Li2CaGe (space group No. 225), (110) face, 11.6 Å film by r²SCAN+D3(BJ)-ATM → density of states within about 0.2 eV of the Fermi level 0.206 states/eV per atom
TaMoN (space group No. 129), (110) face, 10.8 Å film by LDA → density of states within about 0.2 eV of the Fermi level 0.391 states/eV per atom
Mg2In5Bi (space group Pbam), (100) surface, 16.9 Å film by BEEF-vdW → density of states within about 0.2 eV of the Fermi level 0.429 states/eV per atom
Rh2AgSn2, (100) slab, about 11 Å thick (on the ordered crystal's own axes), with Pd for the outermost Rh by GGA-PBEsol → density of states within about 0.2 eV of the Fermi level 0.507 states/eV per atom